Simulation summary

Formula  Case  Functional  Remark  Stacking energy relative to AbbA BcA [meV per unit cell]
parallel bilayer of CdI2-type ZnCl2 on GaS in AbbA AbC stacking  sites lettered from the bottom, anions in capitals, strained to a common lattice  HSE06-D3(BJ) on r2SCAN+rVV10 geometries  not checked against measurements; sensitive to the layer spacing, which this method didn't relax  65.46